First-principles data

crystal	space group	system	functional	remark	result	experiment
CdZn5SeTe5	Cm	neutral selenium interstitial, pure-element reservoirs, 36-atom supercell	PET-MAD-S 1.6 (machine-learned potential)	-	energy of formation 1.07 eV	-
L12 VRh3	-	(311) surface, 5.7 Å slab	HSE06 hybrid DFT	doubtful: it includes the strain energy of another functional's geometry	surface formation energy 2.80 J m-2	-
2H-YCuO2	P63/mmc	Ir substituting for Cu, 12.5% Ir	DFT (PBEsol)	doubtful	calculated largest Eg near the Fermi energy 1.324 eV	undoped YCuO2 (phase not stated): optical gap 3.5 eV
BaHOCl	Pnma	(010) surface, 9.5 Å slab	DFT (PBEsol)	-	surface formation energy 0.26 J m-2	-
Ba4Cu4P2SbAs	Imm2	-	DFT (PBEsol)	-	ΔEf -0.73 eV atom⁻¹	-
WAl12	Im-3	-	DFT (PBEsol)	-	density of states N(E) averaged over approximately EF ± 0.4 eV 0.343 states/eV per atom	-
CdO	Fm-3m	V substituting for Cd, 1 in 16	optB86b-vdW+U	-	density of states N(E) averaged over approximately EF ± 0.4 eV 0.151 states/eV per atom; spin polarization near the Fermi level 83.85 %; total magnetization of the cell 2.338 Bohr magnetons; maximum spin magnetic moment on a single atom 2.215 Bohr magnetons	-
Co3Si	I4/mcm	-	r2SCAN meta-GGA	doubtful	ΔEf -0.15 eV atom⁻¹	-
LaZrPd2	P4/mmm	(110) surface, 4.7 Å film	DFT (PBEsol)	-	density of states N(E) averaged over approximately EF ± 0.2 eV 1.238 states/eV per atom	-
RhPtGe2	Pmn21	-	DFT (PBEsol)	without LO-TO splitting	maximum zone-center phonon frequency (no LO-TO splitting) 269 1/cm	-
SrPb2Te3	P-3m1	(10-10) surface, 11.9 Å slab	DFT (PBEsol)	-	surface formation energy 0.53 J m-2	-
HfTi3Ga2	Pmc21	(010) surface, 8.3 Å slab	rev-vdW-DF2	doubtful: it includes the strain energy of another functional's geometry	surface formation energy 2.21 J m-2	-